{"compound": "NaMnAm3Ti3O12", "space_group": "No. 1", "method": "r²SCAN+U", "net spin moment [Bohr magnetons per atom]": 0.0}
{"compound": "La2NiIr3Sn4", "space_group": "No. 115", "method": "r²SCAN", "net spin moment [Bohr magnetons per atom]": 0.0}
{"compound": "Rb2LiTiCl6", "space_group": "No. 12", "method": "r²SCAN+U+rVV10", "net spin moment [Bohr magnetons per atom]": 0.0}
{"compound": "AgNb4P2S20", "space_group": "C2/c", "method": "r²SCAN+rVV10", "net spin moment [Bohr magnetons per atom]": 0.0}